Crystal & Symmetry & Method & Remark & Energy of mixing from Li2O and Li2Te in the Fm-3m structure [meV/atom] \\
\hline
Li8TeO3 & Pm-3m & PET-MAD-S 1.6 (machine-learned potential) & doubtful: the cell and its end members may not have kept one structure & 338.6 \\
Li$_{8}$Te$_{3}$O & Pm$\bar{3}$m, #221 & r²SCAN & doubtful: the cell and its end members may not have kept one structure & 189.0 \\